Calculated properties

DFT (PBE) predicts that CoNiO2 (P2/m) has a calculated band gap of 0.00 eV.
PBE+U predicts that MnMgBa3O6 (R-3c) has a net magnetic moment of 0.00 μB per atom.
DFT (PBEsol) predicts that wurtzite AlP has a shear modulus (Hill average) of 44.05 GPa, a Young's modulus (Hill average) of 113.1 GPa, an elastic constant C11 of 152.0 GPa, an elastic constant C12 of 61.28 GPa and an elastic constant C13 of 45.94 GPa.
rev-vdW-DF2 predicts that SnGeTe4 (Cmc21) has a density of states within about 0.4 eV of the Fermi level of 0.403 states/eV per atom.
DFT (r2SCAN) predicts that BaHgAsF (P4/nmm) has a density of 7.658 g/cm³, a mean distance to the nearest neighbour of 2.742 Å, a lattice constant a of 4.485 Å and a mean distance from the Hg site to its 8 nearest neighbours of 2.996 Å.
PET-OMAD-S+D3(BJ) (machine-learned potential) gives Al3InO6 (R32) (under biaxial strain of -1% in the (0001) plane) an energy relative to the unstrained cell of 2.845 meV/atom and a mean in-plane stress, positive in tension of -4.947 GPa.
RPBE gives GaAl2PAs2 (P3m1) (-3.6% biaxial strain in the (0001) plane) a calculated smallest direct gap of 1.648 eV.
SevenNet-0 (machine-learned potential) predicts that Ti2SrBaO6 (Pmm2) has a volume of 13.0 Å³ per atom.
DFT (r2SCAN) gives Ti2SiGe (P-6m2) (-2.4% biaxial strain in (0001), no Poisson relaxation) a mean Fermi velocity of 3.907 10⁵ m/s, an energy relative to the unstrained cell of 15.37 meV/atom and a mean in-plane stress, positive in tension of -5.949 GPa.
DFT (LDA) gives ZnNSe3 (C2/m) a volume of 18.9 Å³ per atom.
DFT (PBEsol) gives Ga2PSb (P-4m2) (+3% biaxial strain in (001), no Poisson relaxation) an energy relative to the unstrained cell of 18.50 meV/atom and a mean in-plane stress, positive in tension of 3.810 GPa.
RPBE gives AlScLa2O6 (P4/mcc) (remark: doubtful: it includes the strain energy of another functional's geometry) a formation energy of -3.33 eV per atom.
RPBE predicts that SiGe (P63/mmc) has a volume of 19.1 Å³ per atom.
DFT (PBEsol) gives TiHfSrBaO6 (F-43m) (under 5 GPa pressure) a lattice constant a of 8.008 Å, a density of 7.079 g/cm³, a mean distance to the nearest neighbour of 2.136 Å, a shortest distance from Hf to its first shell of neighbours of 2.056 Å, a longest distance from Hf to its first shell of neighbours of 2.056 Å and a change in volume of -2.611 %.
SevenNet-l3i5 (machine-learned potential) predicts that Al3RhNi (P3m1) has an elastic constant C44 of 48.36 GPa.
AM05 predicts that BiTiBaNaO6 (F-43m) has a volume of 13.3 Å³ per atom.